First-principles data

Crystal & System & Method & Remark & Result \\
\hline
low-cristobalite SiO$_2$ (101) facet terminated by single silanols at 4.9/nm² & C atom (in C2H6InO3; bonded to 3 H and O) of the adsorbed product of the step O-InMe2* + O3 → O-InMe(OOOMe)* (earlier: InMe3 binds at O-H and loses Me as CH4), areal coverage of 0.61 per square nanometer & HSE06 ΔSCF on r2SCAN+rVV10 geometries & its lab check passed, but had no case like this; the product may have lower forms & C 1s XPS binding energy referred to the vacuum level of the surface before adsorption and calibrated to a single measured peak 292.14 eV \\
Ru(0001)-(2×2) with 0.25 ML of O in hcp sites & C atom (bonded to H, 2 C and Ru, and to Ru of the surface) of intact adsorbed Ru(EtCp)2, areal coverage of 0.99 per square nanometer & PBEsol ΔSCF on r2SCAN+rVV10 geometries & its lab check passed, but had no case like this & C 1s BE (vs. E$_F$, one-point calibration to experiment) 284.56 eV \\